Nb8Ni (110) surface (space group I4/mmm, tetragonal), 20.3 Å thick film
functional: PBEsol
surface energy per unit area: 2.55 J/m^2

Cs2KMoF6 (space group Fm-3m, cubic), substitutional Ra impurity at the Cs site, site fraction 1/6
functional: r2SCAN+D3(BJ)-ATM
net μ_spin per cell: 8 μB
highest spin moment of any atom: 1.955 μB

BaCa2P2 (space group P-3m1), neutral Ba vacancy, 45-atom cell
functional: PBEsol
net μ_spin per cell: 1.991 μB
highest spin moment of any atom: 0.147 μB

MgSb2F8, neutral Sb vacancy in a sheet, supercell size: 33 atoms, reference: pure elements
functional: r2SCAN
defect formation enthalpy ΔH_f: 6.11 eV

Y3Pt8Cu (space group P1, triclinic), neutral O at an interstitial site, 36 atoms/cell
functional: HSE06
near-Fermi-level density of states (DOS, window half-width ≈ 0.4 eV): 0.411 states/eV per atom

Pd4Ni2Si5Ge3 (space group Cm, monoclinic)
functional: PBEsol
near-Fermi-level density of states (DOS, window half-width ≈ 0.4 eV): 0.337 states/eV per atom

M'-type yttrium tantalate, substitutional Ca impurity at the Y site, site fraction 1/4
functional: N12
net μ_spin per cell: 0.944 μB
highest spin moment of any atom: 0.065 μB

TaMo7 (space group P4/mmm, tetragonal), neutral Mo vacancy (site 4 of 4), Ta-rich limit, 32-atom supercell
functional: PET-MAD-S 1.6 (machine-learned potential)
defect formation enthalpy ΔH_f: 2.81 eV

Ir5Rh4 (space group Immm), (001) surface, 17.1 Å film
functional: HSE06
computed electronic band gap: 0.00 eV

SrAg2In5 (010) surface (space group Immm, orthorhombic), 12.2 Å thick film
functional: HSE06
electron work function: 4.00 eV

A15 V3Au (space group Pm-3n), Sb substituting for Au, 25% Sb
functional: r2SCAN
lattice parameter a: 4.857 angstrom
average of the 12 shortest interatomic distances from the doping site: 2.686 angstrom
relative change in volume per atom: 1.064 %

RhMn3Te8 (space group R-3m, rhombohedral), 2D sheet, 2L
functional: rVV10
near-Fermi-level density of states (DOS, window half-width ≈ 0.2 eV): 0.419 states/eV per atom
spin polarization near the Fermi level: 15.21 %
highest spin moment of any atom: 3.065 μB